At the GGA-PBEsol level, CdHgBe₄S₆ [P3m1] shows an electron effective mass of 0.33 m_e.